DFT results

Al$_{2}$BP$_{2}$As (space group P3m1), tin-on-aluminum substitution (site 4 of 4), substituted fraction x = 1/16
functional: MACE-MPA-0 (machine-learned potential)
ΔE$_{sub}$: 1.23 eV

Ti$_{4}$GaSiC$_{2}$ (space group P$\bar{6}$m2), mercury-on-gallium substitution, substituted fraction x = 1/4
functional: PBEsol
ΔE$_{sub}$: 0.75 eV

Ca$_{5}$In$_{2}$ (space group C2/c), zinc-on-indium substitution, substituted fraction x = 1/8
functional: PET-OMat-S (machine-learned potential)
ΔE$_{sub}$: 0.93 eV

NaYSSe (space group R3m), iodine-on-selenium substitution, substituted fraction x = 1/7
functional: r2SCAN
ΔE$_{sub}$: 1.66 eV

GeAs$_{2}$Te$_{4}$ (space group R$\bar{3}$m), carbon-on-arsenic substitution, substituted fraction x = 1/8
functional: HSE06
remark: doubtful: it includes the strain energy of another functional's geometry
ΔE$_{sub}$: 3.64 eV

ordered In$_{0.5}$Ga$_{0.5}$Se (space group P$\bar{6}$m2), lead-on-gallium substitution (next to 1 In and 3 Se), substituted fraction x = 1/12
functional: GAM
remark: doubtful: it includes the strain energy of another functional's geometry
ΔE$_{sub}$: 1.06 eV

ZnO$_{2}$ (space group Pa$\bar{3}$), cadmium-on-zinc substitution, substituted fraction x = 1/16
functional: HSE06
ΔE$_{sub}$: 1.08 eV

NaGaCl4 (space group P212121), K substituting for Na, 1 in 4
functional: HSE06
remark: doubtful: it includes the strain energy of another functional's geometry
ΔE$_{sub}$: -0.59 eV

YPdZnGe2 (space group I-4m2), Li substituting for Pd, 1 in 5
functional: r2SCAN+SOC
ΔE$_{sub}$: 0.55 eV

TaMo4 (space group I4/mmm), W substituting for Mo (8-fold site), 1 in 20
functional: BEEF-vdW
remark: doubtful: it includes the strain energy of another functional's geometry
ΔE$_{sub}$: -0.01 eV

Ga6Te5Se, Sn substituting for Ga (site 2 of 6) in a sheet, 1 in 18
functional: PBEsol
remark: doubtful
ΔE$_{sub}$: 0.94 eV

Hf$_{3}$Te (space group P1), sulfur-on-tellurium substitution, substituted fraction x = 1/8
functional: HSE06
ΔE$_{sub}$: -0.96 eV